{"compound": "W2Mo8AlNi", "space_group": "P-1, triclinic", "method": "HISS", "density of states within about 0.4 eV of the Fermi level [states/eV per atom]": 0.519, "energy of mixing from WMo4Al and WMo4Ni in the C2/m structure [meV/atom]": 9.287}